At the r2SCAN meta-GGA level, YRhGe3 [I4mm] shows an enthalpy of formation of -0.65 eV/atom.
According to r2SCAN meta-GGA, orthorhombic Li$_{2}$H$_{2}$SeS [Pmc2$_{1}$, #26] has an enthalpy of formation of -0.80 eV/atom.
At the r2SCAN+rVV10 level, rhombohedral CsNaO [R-3m, #166] shows an enthalpy of formation of -1.27 eV/atom.
According to HSE06 hybrid DFT, tetragonal NaLiCu$_{2}$Te$_{2}$ [P4/nmm, #129] has an enthalpy of formation of -0.67 eV/atom.
According to r2SCAN+rVV10, orthorhombic NbReS$_{2}$Br$_{2}$ [Imm2, #44] has an enthalpy of formation of -0.89 eV/atom.
At the r2SCAN meta-GGA level, rhombohedral PbTa$_{2}$O$_{6}$ [R3m, #160] shows an enthalpy of formation of -2.71 eV/atom.
At the r2SCAN+rVV10 level, hexagonal Cs$_{3}$Sb [P6$_{3}$/m, #176] shows an enthalpy of formation of -0.51 eV/atom.
At the r2SCAN meta-GGA level, rhombohedral Na$_{2}$CuAu$_{3}$ [R-3m, #166] shows an enthalpy of formation of -0.32 eV/atom.
When MoCl3 (phase not stated) is measured, the formation enthalpy is -94 kcal/mol. At the r2SCAN+rVV10 level, rhombohedral MoCl$_{3}$ [R-3, #148] shows an enthalpy of formation of -1.27 eV/atom.
According to r2SCAN meta-GGA, LiTl4Cl5 [P4/m] has an enthalpy of formation of -1.32 eV/atom.
At the r2SCAN+rVV10 level, trigonal Na$_{2}$CdSe$_{2}$ [P3m1, #156] shows an enthalpy of formation of -1.04 eV/atom.
According to r2SCAN meta-GGA, tetragonal K$_{3}$W$_{2}$Mo$_{2}$O$_{12}$ [P4/mmm, #123] has an enthalpy of formation of -2.28 eV/atom.
At the r2SCAN meta-GGA level, tetragonal GdCo$_{2}$B$_{2}$ [I4/mmm, #139] shows an enthalpy of formation of -0.48 eV/atom.
In the lab, CoCl2 (R-3m) shows a formation enthalpy of -76.9 kcal/mol (298 K). At the r2SCAN+rVV10 level, tetragonal CoCl$_{2}$ [I4$_{1}$/amd, #141] shows an enthalpy of formation of -1.06 eV/atom.
At the r2SCAN+U level, rhombohedral Li$_{3}$CoO$_{2}$(O$_{2}$)$_{2}$ [R-3m, #166] shows an enthalpy of formation of -1.32 eV/atom.
According to r2SCAN+U, KMn5O10 [P-1] has an enthalpy of formation of -1.95 eV/atom.